First-principles data

AsLa$_3$S$_3$ (P2$_1$/m) / r2SCAN / Debye temperature from elastic constants 264.8 K
Ir$_2$MgPb$_2$ (Pmmn) / PBEsol / Debye temperature from elastic constants 216.0 K
MgSe$_4$Zn$_3$ (P-4m2) / PBEsol / Debye temperature from elastic constants 261.3 K
PbSb$_2$Sr$_2$ (Cmc2$_1$) / r2SCAN / Debye temperature from elastic constants 157.3 K
CaBeAsH (P3m1) / PBEsol / Debye temperature from elastic constants 527.4 K
InGa3As2Sb2 (Pmm2) / PET-OMat-S (machine-learned potential) / Debye temperature from elastic constants 252.5 K
Rb2MgCl2Br2 (I4/mmm) / r2SCAN / Debye temperature from elastic constants 186.5 K
Mg$_2$SnTe$_4$ (I-42m) / PBEsol / Debye temperature from elastic constants 143.7 K
AgAuCs$_2$Se$_2$ (P-6m2) / LDA+SOC / Debye temperature from elastic constants 173.5 K
AlTi$_2$W (P4/mmm) / PBEsol / Debye temperature from elastic constants 413.6 K
In3Ga2Sb5 (C2) / SevenNet-l3i5 (machine-learned potential) / Debye temperature from elastic constants 168.9 K
Y2Cd3Si2 (C2/m), on the lattice of Y2Al3Si2 / PBEsol / Debye temperature from elastic constants 361.0 K